Computed values

r2SCAN meta-GGA gives FeLa2BiO6 (R-3) (-1.6% uniaxial strain along [1-100]) a cell length c of 13.96 angstrom, a theoretical density of 7.354 g/cm3, a ⟨dNN⟩ of 2.123 angstrom, a shortest O nearest-neighbour distance of 2.015 angstrom, a distance from O to its farthest first-shell neighbor of 2.058 angstrom and an average lateral strain of 0.574 %.

DFT (PBE) predicts that TaSi5C5Sn (P3) (-3% uniaxial strain along [11-20]) has a cell length c of 5.110 angstrom, a theoretical density of 5.635 g/cm3, a ⟨dNN⟩ of 1.985 angstrom, a shortest Ta nearest-neighbour distance of 2.487 angstrom, a distance from Ta to its farthest first-shell neighbor of 2.581 angstrom and an average lateral strain of 0.919 %.